{"formula": "gaseous RhCp(NCMe)⁺", "case": "doublet, cation of: (acetonitrile)(cyclopentadienyl)rhodium", "xc": "ωB97X-D3(BJ)", "ZPE correction [eV]": 3.597}
{"formula": "amorphous In-Ga-Zn oxide (In:Ga:Zn = 3:1:1)", "case": "O atom (neighbours Ga at 1.89 Å (which has 5 O), Ga at 1.93 Å (5 O), In at 2.33 Å (4 O), In at 2.35 Å (6 O); 3.44 Å from the defect) at an O vacancy (charge +1; the missing O was bonded to 4 In; nearest metals In at 2.2 Å, In at 2.2 Å, In at 2.3 Å, In at 2.3 Å and Ga at 3.8 Å)", "xc": "LAK on r2SCAN geometries", "remark": "not checked against measurements; a learned potential made the glass; it may ionize in a larger cell; this form is never the stable one in HSE06", "¹⁷O a_iso [MHz]": -38.2, "smallest-magnitude principal value of the ¹⁷O hyperfine tensor [MHz]": -31.4, "intermediate-magnitude principal component of the oxygen-17 hyperfine interaction [MHz]": -31.7, "¹⁷O hyperfine tensor eigenvalue of greatest magnitude [MHz]": -51.6}
{"formula": "bare (111) face of copper", "case": "tetrakis(dimethylamido)zirconium adsorbed on a full inhibitor layer of acetylacetone (enol) (bound by Hacac → C5H7O2* + ½ H2; 2.7 per nm²), less one molecule per cell,, 1.48 nm² cell, gas at 10 Pa", "xc": "transition-state theory on r2SCAN+rVV10", "remark": "not checked against measurements; the inhibitors move aside, over an unknown barrier; with estimated vibrations", "log₁₀ of the equilibrium fractional surface coverage of the undissociated molecule at 250 °C, reactions excluded": -7.5}
{"formula": "interstitial H in amorphous In2O3", "xc": "HISS", "remark": "a learned potential made the glass; not checked against measurements; leaves out levels buried in the valence band; some of its traps are shallow in r2SCAN, and may ionise in a larger cell", "standard deviation over sites of the filled Kohn-Sham defect level (charge -1, as a hydroxyl beside two trapped electrons) [eV]": 0.41}
{"formula": "AlN (aluminum nitride)", "sg": "P6₃mc, No. 186", "case": "mode I cleavage on (011̄2), wurtzite structure, a corrugated cut whose sides interlock by 0.61 Å, with N outermost on both sides", "xc": "DFT (r2SCAN)", "remark": "this cut was chosen for its relaxed work, and a flat one may break fewer bonds", "cleavage stress σ at an opening of 0.15 Å (unrelaxed) [GPa]": 29.5, "cleavage stress σ at an opening of 0.3 Å (unrelaxed) [GPa]": 47.6, "cleavage stress σ at an opening of 0.45 Å (unrelaxed) [GPa]": 57.3, "cleavage stress σ at an opening of 0.6 Å (unrelaxed) [GPa]": 61.0, "cleavage stress σ at an opening of 0.66 Å (unrelaxed) [GPa]": 61.3, "cleavage stress σ at an opening of 0.8 Å (unrelaxed) [GPa]": 59.9}
{"formula": "Ge–Ge oxidation in GeF₃–GeH₃ (Ge cluster model) by HO₂⁻(aq)", "case": "3 further explicit waters, etchant at 1 mol/L, multistep oxidation", "xc": "r2SCAN-D4/SMD//B3LYP-D4", "remark": "this method missed its lab check; the vibrations don't confirm a saddle", "Gibbs energy of the fifth transition state relative to the separated reactants (Ge-O forms and Ge-O breaks, 25 °C) [kJ/mol]": 20.4}
{"formula": "dicobalt hexacarbonyl tert-butylacetylene adsorbed on hydroxylated α-Al2O3(0001), with 15.3 bridging OH per nm²", "case": "coverage 0.73 per nm², intact", "xc": "HSE06-D3//r2SCAN+rVV10", "remark": "not checked against measurements", "adsorption energy (negative if bound) [eV]": -1.17}
{"formula": "TaN (tantalum mononitride)", "sg": "P6̄2m, No. 189", "case": "H hopping between interstitial positions, no tunneling, in the slowest direction, within the (001) plane", "xc": "r2SCAN + harmonic transition-state theory", "remark": "not checked against measurements", "log10 of the diffusion coefficient in m²/s at 100 °C": -48.4, "log10 of the diffusion coefficient in m²/s at 400 °C": -29.5, "log10 of the diffusion coefficient in m²/s at 800 °C": -20.7, "activation energy for diffusion from the Arrhenius slope at 400 °C [eV]": 3.15, "log10 D0 (D0 in m²/s, T = 400 °C)": -5.9}
{"formula": "3C-SiC (F-43m) with As on 1.56% of the C sites (7.6×10²⁰ cm⁻³)", "case": "periodic array of neutral dopants, at the undoped r2SCAN lattice, no spin-orbit coupling", "xc": "TASK on r2SCAN geometries", "remark": "not checked against measurements", "Fermi level referenced to the CBM in the charged, jellium-compensated undoped cell with as many conduction electrons [eV]": 0.451}
{"formula": "adsorbate-free Co (0001) facet", "case": "N atom (bonded to 2 C and Si, and to Co of the surface) of intact adsorbed SiMe3(NMe2), coverage 1.19 per nm²", "xc": "r2SCAN on r2SCAN+rVV10 geometries", "Bader charge on N in the ground state [e]": -1.44, "Bader charge of N with the core hole (hole charge included) [e]": -1.30, "change in adsorbate Bader electron population from the ground state to the core-hole state (overestimates electron transfer)": 0.39}
{"formula": "amorphous In-Ga mixed oxide with a molar In-to-Ga ratio of 2:1", "case": "O atom (bonded to 2 In and 2 Ga at 1.91 to 2.19 Å), defect-free, quenched sample 1", "xc": "LAK on r2SCAN geometries", "remark": "such values missed their lab check; a learned potential made the glass", "¹⁷O quadrupolar coupling constant C_Q [MHz]": 3.19}
{"formula": "clean Ge(100)-p(2×2) with buckled dimers", "case": "surface Ge atom (bonded to 3 Ge, and to C of the adsorbate; 0.4 Å below the adsorbate-free surface's top heavy atom) beside reacted InMe3 (split into C2H6In (on Ge) and CH3 (on Ge)), coverage 0.78 per nm²", "xc": "r2SCAN+rVV10", "remark": "other products may be lower", "length of the shortest germanium–germanium bond [Å]": 2.46, "largest bond length d(Ge–Ge) [Å]": 2.52, "d(Ge–C_ads) [Å]": 1.97}
{"formula": "gas-phase reaction MoMe6 + NH3 → MoMe5(NH2) + CH4", "xc": "r2SCAN-D4//PBE0-D3(BJ)", "remark": "not checked against measurements", "reaction enthalpy ΔHr at T = 298 K [kJ mol⁻¹]": -80.9}
{"formula": "bare α-quartz SiO2(0001), closed by siloxane bridges", "case": "reaction BCl3 → BCl2* + Cl* (dissociative adsorption), 1.44 nm² cell", "xc": "r2SCAN+rVV10", "remark": "this method missed its lab check on barriers; may be largely strain", "E(TS) − E(adsorbed reactants) [eV]": 3.50, "ΔETS (vs. separated reactants) [eV]": 3.16, "barrier ΔE‡ to the back reaction [eV]": 0.45, "overall reaction barrier, taken as the largest uphill energy difference from any earlier to any later state [eV]": 3.50}
{"formula": "fluorinated monoclinic HfO₂(1̄11) surface (18.3 F/nm²)", "case": "O atom (bonded to Mo, and to Hf of the surface) of intact adsorbed MoO2Cl2, coverage 0.76 per nm²", "xc": "HSE06 ΔSCF on r2SCAN+rVV10 geometries", "remark": "its lab check passed, but had no case like this; the surface is metastable, as it has a lower form; a bond of the surface opens", "O 1s core-electron binding energy (CEBE) from the adsorbate-free substrate's vacuum level on a scale anchored to one measured line [eV]": 538.23, "O 1s relative binding energy (substrate line set to zero) [eV]": 0.29}
{"formula": "surface decomposition of WF₆* to WF₅* + F* on the Si termination of tetragonal-phase WSi₂(112)", "xc": "harmonic transition-state theory on RPBE//rev-vdW-DF2", "remark": "the saddle is mainly another motion than the bond's breaking", "log10 of the forward rate constant in s⁻¹ at 200 °C": 8.6, "log10 of the forward rate constant in s⁻¹ at 300 °C": 9.1, "log10 of the forward rate constant in s⁻¹ at 400 °C": 9.5, "log10 of the reverse rate constant in s⁻¹ at 300 °C, per site at unit coverages": 0.4, "common logarithm of the reaction probability per molecule striking the surface from the gas at 300 °C": -4.2}